r2SCAN-D4//ωB97X-D3(BJ) gives the gas-phase ion-pair formation e⁻ + Nb(OEt)2 → Nb(OEt)⁺ + OEt⁻ + e⁻ (remark: not checked against measurements) a 0 K thermochemical limit for the reaction of 9.51 eV.

r2SCAN-D4//ωB97X-D3(BJ) predicts that the gas-phase dissociative electron attachment e⁻ + Cu(acac)(NH3) → Cu(acac)⁻ + NH3 (acac: acetylacetonato) (remark: not checked against measurements) has a 0 K thermochemical limit for the reaction of 0.80 eV.